Crystal, Symmetry, Case, Functional, Remark, Formation energy E_f [eV]
CoMnO3, R-3, "neutral Li interstitial, 40-atom cell, from the pure elements", HSE06, doubtful: it includes the strain energy of another functional's geometry, -1.1
SrCu7O12, Im-3, "neutral O vacancy, 40-atom cell, from the pure elements", r²SCAN, -, 0.9